We ran r²SCAN on glassy hafnium scandium lanthanum oxynitride (Hf₀.₅₁Sc₀.₂₅La₀.₂₄O₁.₅₅₂N₀.₁₃₅) (remark: a learned potential made the glass) and found that its total dielectric constant (electronic + ionic) is 21.5.